First-principles data

r2SCAN predicts that Hf2ON2 (space group P1) has a density of states effective mass for electrons of 0.68 m_e, a Nc at room temperature of 1.4e+19 cm⁻³, an E_CB2 − E_CB1 of 0.67 eV, a mh of 2.9 m_e, a density of states effective mass of holes of 5.5 m_e and an effective DOS Nv (T = 300 K) of 3.2e+20 cm⁻³.